Simulation summary

With DFT-LDA, we obtain for LiVTe2 in P-6m2 (remark: doubtful: it includes the strain energy of another functional's geometry) an energy relative to the P63/mmc order of 118.2 meV/atom.

With HSE06 hybrid DFT, we obtain for orthorhombic Fe-Cu compound Fe3Cu in Cmcm (remark: doubtful: it includes the strain energy of another functional's geometry) an energy relative to the P63/mmc order of -147.7 meV/atom.

With HSE06 hybrid DFT, we obtain for hexagonal As1 Sb1 Y2 in P-6m2 (remark: doubtful: it includes the strain energy of another functional's geometry) an energy relative to the P63/mmc order of 36.35 meV/atom.

Calculations on trigonal yttrium tantalum nitride (YTaN2) in P3m1 (P3m1-ordered, unlike-pair fraction 38%) with HSE06 hybrid DFT (remark: doubtful: it includes the strain energy of another functional's geometry) yield an energy relative to the P63/mmc order of 132.6 meV/atom.

Calculations on LiTaO2 in P3m1 (P3m1 order with 25% unlike pairs) with AM05 (remark: doubtful: it includes the strain energy of another functional's geometry) yield an energy relative to the P63/mmc order of 588.2 meV/atom.

Calculations on trigonal scandium niobium nitride (ScNbN2) in P-3m1 with BLYP (remark: doubtful: it includes the strain energy of another functional's geometry) yield an energy relative to the P63/mmc order of 169.9 meV/atom.

With HSE06 hybrid DFT, we obtain for hexagonal As1 Lu2 Te1 in P-6m2 (remark: doubtful: it includes the strain energy of another functional's geometry) an energy relative to the P63/mmc order of 115.2 meV/atom.